Simulation summary

HSE06 gives WTiSiC3 (11-20) (P3m1) (6.3 Å film) an ionization energy of 4.14 eV.
r2SCAN gives the (001) surface of BaCuGa2 (Cmcm) (10.6 Å film) a surface energy of 0.87 J/m2.
PET-OMAD-S (machine-learned potential) predicts that ScTa5Nb3 (Imm2) has a volume of 18.0 Å³/atom.
r2SCAN predicts that a (10-10)-oriented surface of Pd4Cu3Al2 intermetallic (P-3m1) (10.9 Å film) (remark: doubtful) has a density of states within about 0.2 eV of the Fermi level of 0.331 states/eV per atom.